DFT results

| Formula | Symmetry | Functional | Calculated band gap [eV] |
|---|---|---|---|
| Ba3O7Ti2 | Fmm2, no. 42 | HSE06 | 3.88 |